DFT results

formula  symmetry  functional  result
orthorhombic intermetallic ScFeIn<sub>2</sub>  Cmcm, No. 63  r²SCAN+SOC  orbital moments (spins along c, Sc) -0.007 μB; orbital moments (spins along b, Sc) -0.015 μB
monoclinic Na<sub>2</sub>InCrO<sub>4</sub> (sodium indium chromium oxide)  P2/m, No. 10  r²SCAN+SOC  orbital moments (spins along [0.62 0 1], Cr) -0.025 μB
orthorhombic intermetallic Mo<sub>2</sub>CoIr<sub>5</sub>  Amm2, No. 38  r²SCAN+SOC  orbital moments (spins along b, Co) 0.051 μB; orbital moments (spins along a, Co) 0.060 μB
monoclinic Mn<sub>2</sub>Ga<sub>2</sub>Ge (manganese gallium germanide)  C2/m, No. 12  r²SCAN+SOC  orbital moments (spins along [0.02 0 1], Mn) 0.019 μB; orbital moments (spins along b, Mn) 0.013 μB
monoclinic ZrVS<sub>4</sub> (zirconium vanadium sulfide)  C2/m, No. 12  r²SCAN+SOC  orbital moments (spins along [1 0 0.93], V) -0.028 μB
orthorhombic intermetallic NiPt<sub>4</sub>Al  Cmmm, No. 65  r²SCAN+SOC  orbital moments (spins along a, Ni) -0.010 μB; orbital moments (spins along c, Ni) -0.023 μB
orthorhombic MnPt<sub>3</sub>O<sub>6</sub> (manganese platinum oxide)  Cmmm, No. 65  r²SCAN+SOC  orbital moments (spins along a, Mn) 0.003 μB; orbital moments (spins along c, Mn) 0.004 μB
CoNiPt  I4mm  r²SCAN+SOC  orbital moments (spins along c, Co) 0.098 μB; orbital moments (spins along c, Pt) 0.071 μB; orbital moments (spins along [110], Co) 0.056 μB; orbital moments (spins along [110], Ni) 0.040 μB; orbital moments (spins along [110], Pt) 0.078 μB